Simulation summary

wurtzite ZnO [P63mc], Cu on Zn's site next to Na on Zn's site, charge -1, spin 1/2, about Cs symmetry, nucleus: Zn with 4 O at 1.92 to 1.98 Å, 3.2 Å from the atom with the most spin, mean of 2 alike / PBEsol on HSE06 geometries / ⁶⁷Zn electric quadrupole coupling e²qQ/h: -8.81 MHz / Voronoi spin population of the atom: 0.004 electrons
alpha-Al2O3 [R-3c], Zn on Al's site next to a vacancy of O, charge 0, spin 1/2, about C1 symmetry, nucleus: Zn with 4 O at 1.96 to 2.17 Å, part of the defect and with the most spin / PBEsol on HSE06 geometries / ⁶⁷Zn electric quadrupole coupling e²qQ/h: 26.4 MHz / Voronoi spin population of the atom: 0.257 electrons